First-principles data

HSE run on oxygen vacancy in amorphous In–Ga–Zn–O (In:Ga:Zn = 1:3:6), 32 sampled electron trap sites, EF at the CBM (remark: a learned potential made the glass; not checked against measurements) finished: sites stable in the 0 charge state, as a share of all sites = 56 %, sites stable in the +2 charge state, as a share of all sites = 44 %
HSE06 (relaxed in HSE06) run on oxygen vacancy in amorphous In–Ga–Zn–O (In:Ga:Zn = 1:2:1), 31 sampled electron trap sites, EF at the CBM (remark: a learned potential made the glass; not checked against measurements) finished: sites stable in the 0 charge state, as a share of all sites = 61 %, sites stable in the +2 charge state, as a share of all sites = 39 %
r²SCAN run on an O vacancy in amorphous In-W-Zn oxide (In:W:Zn = 3:1:2), 24 sampled sites that can trap electrons, Fermi level at the conduction band minimum (remark: a learned potential made the glass; not checked against measurements; single trapped electrons weren't searched, and may be lower in hybrids) finished: sites stable in the 0 charge state, as a share of all sites = 50 %, sites stable in the +2 charge state, as a share of all sites = 50 %